gaseous TiCl3Br by PBE0-D3(BJ) => d(Ti-Cl), centre to ligand 2.162 Å, d(Ti-Br), centre to ligand 2.311 Å, IAO net atomic charge on the central titanium atom 1.14 e, Bader charge of the central Ti atom 2.03 e